Relaxed structures from a DFT study of a neutral S atom on C's site in H-covered diamond(111)

They can include metastable forms and reference structures, such as a clean host or a free molecule. Learned potentials proposed many of the starting structures, and made any amorphous part.

A slab (C191H32S), relaxed in r2SCAN+rVV10 with the first 48 atoms held:
224
Lattice="10.0618 0 0 -5.0309 8.7138 0 0 0 25" pbc="T T F"
H 1.258 0.726 6
H 3.773 0.726 6
H 6.289 0.726 6
H 8.804 0.726 6
H 0 2.905 6
H 2.515 2.905 6
H 5.031 2.905 6
H 7.546 2.905 6
H -1.258 5.083 6
H 1.258 5.083 6
H 3.773 5.083 6
H 6.289 5.083 6
H -2.515 7.261 6
H 0 7.261 6
H 2.515 7.261 6
H 5.031 7.261 6
C 1.258 0.726 7.08
C 3.773 0.726 7.08
C 6.289 0.726 7.08
C 8.804 0.726 7.08
C 0 2.905 7.08
C 2.515 2.905 7.08
C 5.031 2.905 7.08
C 7.546 2.905 7.08
C -1.258 5.083 7.08
C 1.258 5.083 7.08
C 3.773 5.083 7.08
C 6.289 5.083 7.08
C -2.515 7.261 7.08
C 0 7.261 7.08
C 2.515 7.261 7.08
C 5.031 7.261 7.08
C 0 0 7.594
C 2.515 0 7.594
C 5.031 0 7.594
C 7.546 0 7.594
C -1.258 2.179 7.594
C 1.258 2.179 7.594
C 3.773 2.179 7.594
C 6.289 2.179 7.594
C -2.515 4.357 7.594
C 0 4.357 7.594
C 2.515 4.357 7.594
C 5.031 4.357 7.594
C -3.773 6.535 7.594
C -1.258 6.535 7.594
C 1.258 6.535 7.594
C 3.773 6.535 7.594
C 0 0 9.133
C 2.516 0 9.134
C 5.031 0 9.134
C 7.546 0 9.133
C -1.258 2.178 9.133
C 1.258 2.178 9.134
C 3.773 2.179 9.134
C 6.288 2.178 9.134
C -2.516 4.357 9.134
C 0 4.357 9.134
C 2.516 4.357 9.134
C 5.031 4.357 9.134
C -3.774 6.536 9.133
C -1.258 6.536 9.134
C 1.258 6.535 9.133
C 3.773 6.535 9.133
C 0 1.452 9.646
C 2.516 1.453 9.648
C 5.031 1.453 9.648
C 7.546 1.452 9.646
C -1.258 3.63 9.646
C 1.258 3.63 9.647
C 3.773 3.63 9.648
C 6.288 3.63 9.647
C -2.516 5.81 9.647
C 0.001 5.809 9.646
C 2.516 5.809 9.646
C 5.031 5.809 9.647
C -3.773 7.988 9.647
C -1.258 7.989 9.647
C 1.258 7.988 9.646
C 3.773 7.988 9.646
C 0.001 1.452 11.187
C 2.516 1.453 11.19
C 5.03 1.453 11.189
C 7.546 1.452 11.186
C -1.258 3.63 11.186
C 1.259 3.63 11.189
C 3.773 3.63 11.19
C 6.287 3.63 11.189
C -2.517 5.81 11.187
C 0.001 5.809 11.186
C 2.516 5.809 11.187
C 5.03 5.809 11.187
C -3.773 7.989 11.187
C -1.258 7.989 11.189
C 1.258 7.988 11.186
C 3.773 7.987 11.186
C 1.258 0.727 11.702
C 3.773 0.728 11.705
C 6.289 0.726 11.7
C 8.805 0.726 11.699
C 0.001 2.903 11.701
C 2.516 2.904 11.705
C 5.029 2.904 11.705
C 7.546 2.903 11.699
C -1.258 5.084 11.695
C 1.26 5.083 11.701
C 3.773 5.082 11.702
C 6.286 5.082 11.701
C -2.516 7.264 11.701
C 0.001 7.262 11.699
C 2.516 7.261 11.699
C 5.031 7.262 11.7
C 1.259 0.727 13.244
C 3.773 0.729 13.249
C 6.289 0.726 13.24
C 8.805 0.725 13.239
C 0.001 2.904 13.241
C 2.516 2.904 13.249
C 5.028 2.903 13.249
C 7.546 2.903 13.238
C -1.259 5.084 13.23
C 1.259 5.082 13.241
C 3.773 5.082 13.244
C 6.286 5.082 13.241
C -2.516 7.264 13.241
C 0.001 7.262 13.238
C 2.517 7.261 13.239
C 5.031 7.261 13.239
C -2.515 4.357 13.745
C -0.003 4.359 13.744
C -1.258 6.535 13.745
C 0.001 0 13.754
C 2.515 0.006 13.762
C 5.032 0.001 13.755
C 7.548 -0.001 13.752
C -1.257 2.177 13.752
C 1.261 2.176 13.762
C 3.77 2.18 13.772
C 6.288 2.177 13.755
C 2.519 4.355 13.762
C 5.025 4.354 13.762
C -3.773 6.535 13.751
C 1.26 6.535 13.752
C 3.774 6.535 13.754
C 2.516 0.002 15.31
C 5.033 -0.001 15.294
C -1.257 2.177 15.291
C 1.258 2.181 15.31
C 3.771 2.18 15.331
C 6.291 2.177 15.294
C -2.514 4.357 15.279
C -0.006 4.36 15.274
C 2.514 4.356 15.31
C 5.029 4.355 15.31
C -3.771 6.534 15.287
C -1.257 6.534 15.279
C 1.26 6.535 15.291
C 3.775 6.535 15.293
C -5.03 8.713 15.293
C 2.517 8.713 15.292
C 0.002 1.449 15.81
C 5.034 1.45 15.819
C 7.549 1.45 15.804
C -1.26 3.632 15.792
C 1.248 3.637 15.799
C 6.297 3.632 15.796
C -2.513 5.808 15.795
C -0.002 5.81 15.792
C 2.519 5.809 15.81
C 5.034 5.811 15.805
C -3.774 7.984 15.805
C -1.255 7.98 15.796
C 1.261 7.987 15.804
C 3.775 7.987 15.806
C 2.515 1.466 15.855
C 3.761 3.625 15.855
C -1.265 3.631 17.336
C 6.319 3.635 17.328
C 1.19 3.67 17.303
C -2.509 5.805 17.341
C -0.003 5.815 17.337
C 5.047 5.823 17.348
C -3.777 7.967 17.348
C -1.246 7.959 17.328
C 0 1.449 17.355
C 2.52 1.355 17.436
C 5.044 1.445 17.365
C 7.552 1.451 17.35
C 3.859 3.675 17.435
C 2.518 5.81 17.355
C 1.262 7.984 17.35
C 3.776 7.986 17.354
C 6.299 0.72 17.843
C 8.806 0.726 17.841
C -0.018 2.918 17.816
C 7.557 2.908 17.826
C -1.255 5.082 17.827
C 1.237 5.092 17.816
C 6.303 5.084 17.828
C -2.509 7.249 17.828
C 0.002 7.251 17.826
C 2.517 7.261 17.841
C 5.037 7.258 17.837
C 1.238 0.677 17.864
C 3.801 0.657 17.853
C 5.105 2.915 17.853
C 3.806 5.124 17.864
S 2.522 2.9 18.4
H 3.839 0.584 18.943
H 6.302 0.719 18.947
H 8.802 0.728 18.945
H -0.002 2.938 18.921
H 5.186 2.918 18.942
H 7.552 2.919 18.93
H -1.253 5.08 18.931
H 1.228 5.068 18.922
H 6.305 5.074 18.932
H -0.01 7.25 18.93
H -2.5 7.252 18.932
H 2.513 7.262 18.945
H 5.041 7.256 18.941
H 1.204 0.642 18.966
H 3.82 5.171 18.966
H 3.571 2.297 19.365

A slab (C191H32S), relaxed in r2SCAN+rVV10 with the first 48 atoms held:
224
Lattice="10.0618 0 0 -5.0309 8.7138 0 0 0 25" pbc="T T F"
H 1.258 0.726 6
H 3.773 0.726 6
H 6.289 0.726 6
H 8.804 0.726 6
H 0 2.905 6
H 2.515 2.905 6
H 5.031 2.905 6
H 7.546 2.905 6
H -1.258 5.083 6
H 1.258 5.083 6
H 3.773 5.083 6
H 6.289 5.083 6
H -2.515 7.261 6
H 0 7.261 6
H 2.515 7.261 6
H 5.031 7.261 6
C 1.258 0.726 7.08
C 3.773 0.726 7.08
C 6.289 0.726 7.08
C 8.804 0.726 7.08
C 0 2.905 7.08
C 2.515 2.905 7.08
C 5.031 2.905 7.08
C 7.546 2.905 7.08
C -1.258 5.083 7.08
C 1.258 5.083 7.08
C 3.773 5.083 7.08
C 6.289 5.083 7.08
C -2.515 7.261 7.08
C 0 7.261 7.08
C 2.515 7.261 7.08
C 5.031 7.261 7.08
C 0 0 7.594
C 2.515 0 7.594
C 5.031 0 7.594
C 7.546 0 7.594
C -1.258 2.179 7.594
C 1.258 2.179 7.594
C 3.773 2.179 7.594
C 6.289 2.179 7.594
C -2.515 4.357 7.594
C 0 4.357 7.594
C 2.515 4.357 7.594
C 5.031 4.357 7.594
C -3.773 6.535 7.594
C -1.258 6.535 7.594
C 1.258 6.535 7.594
C 3.773 6.535 7.594
C 0 0 9.133
C 2.515 0 9.134
C 5.031 0 9.133
C 7.546 0 9.134
C -1.258 2.178 9.134
C 1.258 2.178 9.134
C 3.773 2.178 9.134
C 6.289 2.178 9.134
C -2.515 4.357 9.133
C 0 4.357 9.134
C 2.515 4.357 9.133
C 5.031 4.357 9.134
C -3.773 6.535 9.134
C -1.258 6.535 9.134
C 1.258 6.535 9.134
C 3.773 6.535 9.134
C 0 1.452 9.647
C 2.515 1.452 9.647
C 5.031 1.452 9.647
C 7.546 1.452 9.647
C -1.258 3.631 9.646
C 1.258 3.631 9.647
C 3.773 3.631 9.647
C 6.289 3.631 9.646
C -2.515 5.809 9.646
C 0 5.809 9.647
C 2.515 5.809 9.647
C 5.031 5.809 9.647
C -3.773 7.988 9.647
C -1.258 7.988 9.647
C 1.258 7.988 9.647
C 3.773 7.988 9.647
C 0.001 1.452 11.187
C 2.515 1.452 11.189
C 5.03 1.452 11.187
C 7.546 1.452 11.188
C -1.258 3.631 11.187
C 1.258 3.63 11.187
C 3.773 3.63 11.187
C 6.289 3.631 11.187
C -2.515 5.809 11.187
C 0 5.809 11.188
C 2.515 5.809 11.187
C 5.031 5.809 11.188
C -3.773 7.988 11.187
C -1.258 7.988 11.187
C 1.257 7.988 11.187
C 3.774 7.988 11.187
C 1.258 0.726 11.702
C 3.773 0.726 11.702
C 6.288 0.726 11.701
C 8.805 0.726 11.701
C -0.001 2.905 11.699
C 2.515 2.905 11.702
C 5.032 2.905 11.699
C 7.546 2.905 11.701
C -1.258 5.083 11.701
C 1.258 5.082 11.701
C 3.773 5.082 11.701
C 6.289 5.083 11.701
C -2.515 7.261 11.699
C -0.001 7.262 11.701
C 2.515 7.262 11.699
C 5.031 7.262 11.701
C 1.26 0.727 13.245
C 3.771 0.727 13.245
C 6.287 0.726 13.242
C 8.806 0.726 13.242
C 0.001 2.904 13.237
C 2.515 2.902 13.245
C 5.029 2.904 13.237
C 7.546 2.904 13.244
C -1.257 5.083 13.244
C 1.259 5.081 13.242
C 3.772 5.081 13.242
C 6.288 5.083 13.244
C -2.515 7.263 13.237
C -0.001 7.263 13.242
C 2.515 7.262 13.238
C 5.032 7.263 13.242
C 0.003 0.002 13.758
C 5.028 0.002 13.758
C 7.546 0 13.751
C -1.254 2.179 13.754
C 1.254 2.181 13.757
C 3.777 2.181 13.757
C 6.285 2.179 13.754
C -2.515 4.357 13.755
C 0.002 4.354 13.754
C 2.515 4.353 13.758
C 5.029 4.354 13.754
C -3.771 6.539 13.754
C -1.26 6.539 13.754
C 1.258 6.535 13.751
C 3.773 6.535 13.751
C -2.515 8.709 13.757
C 0.005 0.003 15.303
C 2.515 0.025 15.309
C 5.026 0.003 15.303
C 7.546 0 15.289
C -1.252 2.177 15.295
C 1.279 2.166 15.309
C 3.751 2.166 15.309
C 6.282 2.177 15.295
C -2.515 4.357 15.295
C 0.004 4.352 15.295
C 2.515 4.351 15.303
C 5.027 4.352 15.295
C -3.771 6.541 15.295
C -1.26 6.541 15.295
C 1.258 6.535 15.289
C 3.773 6.535 15.289
C 0.014 1.452 15.817
C 2.515 1.452 15.804
C 5.016 1.452 15.817
C 7.546 1.455 15.794
C -1.255 3.629 15.806
C 1.265 3.618 15.817
C 3.766 3.618 15.817
C 6.286 3.629 15.806
C -2.515 5.812 15.806
C -0.002 5.808 15.794
C 2.515 5.809 15.802
C 5.033 5.808 15.794
C -3.766 8 15.817
C -1.265 8 15.817
C 1.257 7.988 15.802
C 3.774 7.988 15.802
C 7.546 1.456 17.328
C -0.003 5.807 17.328
C 2.515 5.814 17.347
C 5.034 5.807 17.328
C 1.262 7.985 17.347
C 3.769 7.985 17.347
C -0.016 1.458 17.37
C 5.047 1.458 17.37
C -1.26 3.632 17.353
C 1.245 3.642 17.37
C 3.786 3.642 17.37
C 6.291 3.632 17.353
C -2.515 5.807 17.353
C -3.776 7.971 17.37
C -1.255 7.971 17.37
C 6.316 0.732 17.828
C 8.776 0.732 17.828
C 7.546 2.904 17.835
C -1.257 5.083 17.835
C 1.239 5.104 17.828
C 3.792 5.104 17.828
C 6.288 5.083 17.835
C 0.009 7.235 17.828
C 5.022 7.235 17.828
C 2.515 7.261 17.837
C -0.008 2.909 17.859
C 5.039 2.909 17.859
C -2.515 7.253 17.859
C 1.064 0.614 18.042
C 3.967 0.614 18.042
C 2.515 3.129 18.042
S 2.515 1.452 18.621
H 6.347 0.741 18.932
H 8.746 0.741 18.932
H 7.546 2.89 18.94
H -1.245 5.09 18.94
H 1.216 5.126 18.932
H 3.815 5.126 18.932
H 6.276 5.09 18.94
H 0.016 7.204 18.932
H 5.015 7.204 18.932
H 2.515 7.261 18.942
H 0.654 0.377 19.044
H 4.377 0.377 19.044
H -0.025 2.919 18.966
H 5.056 2.919 18.966
H 2.515 3.602 19.044
H -2.515 7.233 18.966

A slab (C191H32S), relaxed in r2SCAN+rVV10 with the first 48 atoms held:
224
Lattice="10.0618 0 0 -5.0309 8.7138 0 0 0 25" pbc="T T F"
H 1.258 0.726 6
H 3.773 0.726 6
H 6.289 0.726 6
H 8.804 0.726 6
H 0 2.905 6
H 2.515 2.905 6
H 5.031 2.905 6
H 7.546 2.905 6
H -1.258 5.083 6
H 1.258 5.083 6
H 3.773 5.083 6
H 6.289 5.083 6
H -2.515 7.261 6
H 0 7.261 6
H 2.515 7.261 6
H 5.031 7.261 6
C 1.258 0.726 7.08
C 3.773 0.726 7.08
C 6.289 0.726 7.08
C 8.804 0.726 7.08
C 0 2.905 7.08
C 2.515 2.905 7.08
C 5.031 2.905 7.08
C 7.546 2.905 7.08
C -1.258 5.083 7.08
C 1.258 5.083 7.08
C 3.773 5.083 7.08
C 6.289 5.083 7.08
C -2.515 7.261 7.08
C 0 7.261 7.08
C 2.515 7.261 7.08
C 5.031 7.261 7.08
C 0 0 7.594
C 2.515 0 7.594
C 5.031 0 7.594
C 7.546 0 7.594
C -1.258 2.179 7.594
C 1.258 2.179 7.594
C 3.773 2.179 7.594
C 6.289 2.179 7.594
C -2.515 4.357 7.594
C 0 4.357 7.594
C 2.515 4.357 7.594
C 5.031 4.357 7.594
C -3.773 6.535 7.594
C -1.258 6.535 7.594
C 1.258 6.535 7.594
C 3.773 6.535 7.594
C 0 0 9.133
C 2.515 0 9.134
C 5.031 0 9.133
C 7.546 0 9.134
C -1.258 2.178 9.133
C 1.258 2.179 9.134
C 3.773 2.179 9.134
C 6.289 2.178 9.133
C -2.515 4.357 9.131
C 0 4.357 9.133
C 2.515 4.357 9.133
C 5.031 4.357 9.133
C -3.773 6.535 9.133
C -1.258 6.535 9.133
C 1.258 6.535 9.134
C 3.773 6.535 9.134
C 0 1.452 9.647
C 2.515 1.452 9.647
C 5.031 1.452 9.647
C 7.546 1.452 9.648
C -1.259 3.631 9.645
C 1.258 3.631 9.647
C 3.773 3.631 9.647
C 6.29 3.631 9.645
C -2.515 5.808 9.645
C 0 5.809 9.648
C 2.515 5.809 9.648
C 5.031 5.809 9.648
C -3.774 7.987 9.647
C -1.257 7.987 9.647
C 1.258 7.988 9.648
C 3.773 7.988 9.648
C -0.002 1.452 11.187
C 2.515 1.452 11.189
C 5.033 1.452 11.187
C 7.546 1.452 11.189
C -1.26 3.632 11.184
C 1.257 3.632 11.187
C 3.774 3.632 11.187
C 6.291 3.632 11.184
C -2.515 5.807 11.184
C 0 5.809 11.189
C 2.515 5.81 11.189
C 5.031 5.809 11.189
C -3.774 7.986 11.187
C -1.257 7.986 11.187
C 1.258 7.988 11.189
C 3.773 7.988 11.189
C 1.256 0.725 11.7
C 3.775 0.725 11.7
C 6.289 0.726 11.703
C 8.804 0.726 11.703
C -0.005 2.907 11.695
C 2.515 2.906 11.7
C 5.036 2.907 11.695
C 7.546 2.905 11.702
C -1.258 5.083 11.702
C 1.258 5.084 11.703
C 3.773 5.084 11.703
C 6.289 5.083 11.702
C -2.515 7.256 11.695
C 0 7.262 11.703
C 2.515 7.262 11.703
C 5.03 7.262 11.703
C 1.252 0.723 13.241
C 3.779 0.723 13.241
C 6.29 0.726 13.246
C 8.803 0.726 13.246
C -0.011 2.911 13.229
C 2.515 2.911 13.241
C 5.041 2.911 13.229
C 7.546 2.905 13.245
C -1.258 5.083 13.245
C 1.257 5.084 13.246
C 3.773 5.084 13.246
C 6.289 5.083 13.245
C -2.515 7.249 13.229
C 0.001 7.261 13.246
C 2.515 7.262 13.245
C 5.03 7.261 13.246
C 1.241 2.188 13.735
C 3.79 2.188 13.735
C -2.515 8.695 13.735
C 5.032 -0.001 13.763
C 10.06 -0.001 13.763
C 6.291 2.178 13.758
C 8.802 2.179 13.758
C -2.515 4.357 13.761
C -0.001 4.359 13.758
C 2.515 4.359 13.763
C 5.032 4.359 13.758
C -1.257 6.534 13.758
C 1.259 6.536 13.76
C 3.772 6.536 13.76
C 6.288 6.534 13.758
C 2.515 8.713 13.76
C 0 0 15.31
C 5.031 0 15.31
C 7.546 0 15.301
C 1.162 2.234 15.253
C 3.869 2.234 15.253
C 6.298 2.179 15.307
C 8.794 2.179 15.307
C -2.515 4.357 15.304
C -0.006 4.365 15.307
C 2.515 4.357 15.31
C 5.037 4.365 15.307
C -1.254 6.526 15.307
C 1.258 6.535 15.301
C 3.773 6.535 15.301
C 6.285 6.526 15.307
C -2.515 8.603 15.254
C -0.02 1.453 15.836
C 5.051 1.453 15.837
C 7.546 1.454 15.813
C -1.26 3.632 15.821
C 1.247 3.647 15.837
C 3.784 3.647 15.837
C 6.291 3.632 15.821
C -2.515 5.806 15.821
C -0.001 5.809 15.813
C 2.516 5.81 15.819
C 5.032 5.809 15.813
C -3.782 7.97 15.837
C -1.249 7.97 15.837
C 1.259 7.987 15.819
C 3.772 7.987 15.819
S 2.515 1.453 15.962
C 0.012 1.459 17.409
C 5.019 1.459 17.409
C 7.546 1.454 17.354
C -1.259 3.632 17.368
C 1.258 3.617 17.409
C 3.773 3.617 17.409
C 6.29 3.632 17.368
C -2.515 5.807 17.368
C -0.002 5.808 17.354
C 2.516 5.808 17.366
C 5.033 5.808 17.354
C -3.761 7.995 17.409
C -1.269 7.995 17.409
C 1.256 7.988 17.366
C 3.775 7.988 17.366
C 6.298 0.732 17.85
C 8.795 0.732 17.85
C 7.546 2.905 17.849
C -1.258 5.083 17.849
C 1.249 5.088 17.85
C 3.782 5.088 17.85
C 6.289 5.083 17.849
C 0 7.251 17.85
C 5.031 7.251 17.85
C -0.01 2.911 17.877
C 5.041 2.911 17.877
C -2.515 7.249 17.877
C 2.516 7.261 17.851
C 1.211 0.699 18.104
C 3.82 0.699 18.105
C 2.516 2.959 18.105
C 2.516 1.452 18.407
H 6.323 0.732 18.95
H 8.77 0.732 18.95
H -0.025 2.919 18.979
H 5.056 2.919 18.979
H 7.546 2.897 18.952
H -1.251 5.087 18.952
H 1.235 5.11 18.95
H 3.796 5.11 18.95
H 6.282 5.087 18.952
H -2.515 7.232 18.979
H 0.012 7.229 18.95
H 5.019 7.229 18.95
H 2.516 7.261 18.953
H 0.759 0.438 19.077
H 4.273 0.438 19.078
H 2.515 3.481 19.078

A slab (C191H32S), relaxed in r2SCAN+rVV10 with the first 48 atoms held:
224
Lattice="10.0618 0 0 -5.0309 8.7138 0 0 0 25" pbc="T T F"
H 1.258 0.726 6
H 3.773 0.726 6
H 6.289 0.726 6
H 8.804 0.726 6
H 0 2.905 6
H 2.515 2.905 6
H 5.031 2.905 6
H 7.546 2.905 6
H -1.258 5.083 6
H 1.258 5.083 6
H 3.773 5.083 6
H 6.289 5.083 6
H -2.515 7.261 6
H 0 7.261 6
H 2.515 7.261 6
H 5.031 7.261 6
C 1.258 0.726 7.08
C 3.773 0.726 7.08
C 6.289 0.726 7.08
C 8.804 0.726 7.08
C 0 2.905 7.08
C 2.515 2.905 7.08
C 5.031 2.905 7.08
C 7.546 2.905 7.08
C -1.258 5.083 7.08
C 1.258 5.083 7.08
C 3.773 5.083 7.08
C 6.289 5.083 7.08
C -2.515 7.261 7.08
C 0 7.261 7.08
C 2.515 7.261 7.08
C 5.031 7.261 7.08
C 0 0 7.594
C 2.515 0 7.594
C 5.031 0 7.594
C 7.546 0 7.594
C -1.258 2.179 7.594
C 1.258 2.179 7.594
C 3.773 2.179 7.594
C 6.289 2.179 7.594
C -2.515 4.357 7.594
C 0 4.357 7.594
C 2.515 4.357 7.594
C 5.031 4.357 7.594
C -3.773 6.535 7.594
C -1.258 6.535 7.594
C 1.258 6.535 7.594
C 3.773 6.535 7.594
C 5.032 -0.001 9.138
C 1.258 2.179 9.132
C 3.775 2.177 9.135
C 6.288 2.177 9.137
C 8.8 2.18 9.129
C -0.003 4.36 9.129
C 2.517 4.358 9.131
C 5.032 4.356 9.133
C 7.541 4.36 9.129
C -3.772 6.535 9.133
C -1.257 6.537 9.137
C 1.259 6.535 9.136
C 3.775 6.534 9.135
C -5.031 8.712 9.131
C -2.514 8.713 9.135
C 2.516 8.712 9.136
C -0.003 1.451 9.639
C 2.518 1.451 9.646
C 7.545 1.451 9.648
C -1.27 3.638 9.633
C 1.257 3.634 9.639
C 3.777 3.631 9.645
C 0.001 5.811 9.648
C 2.519 5.808 9.648
C 5.034 5.807 9.649
C -3.771 7.984 9.645
C 3.776 7.985 9.648
C 5.031 1.45 9.653
C 6.286 3.63 9.65
C -2.516 5.812 9.65
C -1.256 7.988 9.653
C 1.26 7.986 9.652
C 5.032 1.448 11.201
C 7.546 1.449 11.191
C -0.009 1.454 11.17
C 2.519 1.45 11.186
C -1.275 3.641 11.159
C 1.252 3.638 11.17
C 3.779 3.63 11.184
C 6.287 3.627 11.197
C -2.513 5.813 11.197
C 0.003 5.811 11.191
C 2.522 5.807 11.19
C 5.038 5.805 11.193
C -3.77 7.983 11.184
C -1.254 7.989 11.201
C 1.263 7.985 11.196
C 3.779 7.983 11.191
C -0.035 2.925 11.645
C 1.256 0.717 11.682
C 3.775 0.725 11.719
C 6.292 0.721 11.713
C 8.806 0.721 11.699
C 2.522 2.911 11.682
C 5.029 2.898 11.717
C 7.543 2.902 11.701
C -1.257 5.087 11.701
C 1.263 5.084 11.699
C 3.783 5.079 11.706
C 6.295 5.08 11.713
C -2.511 7.267 11.717
C 0.006 7.261 11.713
C 2.524 7.257 11.708
C 5.04 7.256 11.706
C 1.246 0.728 13.209
C 8.812 0.716 13.243
C -0.051 2.934 13.153
C 2.508 2.914 13.209
C 7.546 2.896 13.25
C -1.25 5.088 13.25
C 1.271 5.082 13.243
C 3.779 0.723 13.276
C 6.299 0.716 13.26
C 5.029 2.892 13.272
C 3.791 5.074 13.251
C 6.303 5.075 13.26
C -2.505 7.269 13.272
C 0.014 7.258 13.26
C 2.533 7.251 13.252
C 5.048 7.251 13.251
C 1.163 2.233 13.541
C 8.806 2.169 13.742
C 0.009 4.36 13.742
C 2.527 0.024 13.805
C 3.758 2.156 13.805
C 6.296 2.164 13.777
C -2.498 4.347 13.769
C 5.047 4.343 13.779
C 2.53 4.353 13.758
C -3.753 6.529 13.779
C -1.241 6.536 13.777
C 1.278 6.528 13.767
C 3.795 6.523 13.767
C -5.02 8.703 13.758
C 0.015 8.705 13.785
C 2.533 8.7 13.767
S 1.418 2.086 15.242
C -1.224 2.152 15.3
C 6.333 2.154 15.327
C -2.474 4.333 15.314
C 0.04 4.341 15.3
C 5.073 4.333 15.327
C 2.579 4.36 15.316
C -3.732 6.511 15.327
C -1.214 6.509 15.327
C 1.3 6.515 15.313
C 3.813 6.512 15.315
C 0.044 8.689 15.337
C 2.554 8.687 15.313
C 5.06 8.657 15.316
C 3.845 2.14 15.393
C -2.447 8.671 15.393
C 7.59 1.425 15.826
C -1.206 3.601 15.823
C 6.336 3.605 15.836
C -2.47 5.781 15.836
C 0.046 5.785 15.826
C 2.57 5.798 15.828
C 5.074 5.784 15.837
C 3.81 7.946 15.828
C 1.303 7.961 15.835
C -0.018 1.353 15.851
C 5.1 1.421 15.87
C 3.827 3.605 15.864
C 1.335 3.696 15.851
C -1.196 7.943 15.87
C -3.724 7.954 15.864
C 2.712 1.339 16.098
C 0.062 1.407 17.403
C 5.111 1.413 17.435
C 7.611 1.421 17.377
C -1.199 3.597 17.37
C 1.328 3.599 17.403
C 3.837 3.603 17.416
C 6.348 3.601 17.386
C -2.46 5.773 17.386
C 0.059 5.769 17.377
C 2.574 5.781 17.382
C 5.084 5.779 17.385
C -3.717 7.946 17.416
C -1.184 7.938 17.435
C 1.319 7.952 17.387
C 3.827 7.952 17.382
C 2.638 1.382 17.584
C 1.316 0.67 17.947
C 6.371 0.69 17.887
C 8.859 0.688 17.876
C 0.059 2.87 17.862
C 2.593 2.882 17.947
C 5.102 2.876 17.898
C 7.609 2.873 17.864
C -1.199 5.044 17.864
C 1.318 5.054 17.876
C 3.832 5.059 17.882
C 6.345 5.051 17.873
C -2.455 7.214 17.898
C 0.073 7.208 17.887
C 2.573 7.228 17.871
C 5.081 7.223 17.882
C 3.896 0.655 18.013
H 1.222 0.636 19.044
H 6.405 0.68 18.989
H 8.844 0.687 18.979
H 0.051 2.875 18.964
H 5.116 2.895 19.002
H 7.616 2.874 18.968
H 2.576 2.98 19.044
H -1.197 5.038 18.968
H 1.312 5.068 18.979
H 3.829 5.08 18.985
H 6.343 5.052 18.976
H -2.464 7.193 19.002
H 0.098 7.184 18.989
H 2.573 7.228 18.974
H 5.062 7.215 18.985
H 4.023 0.582 19.111
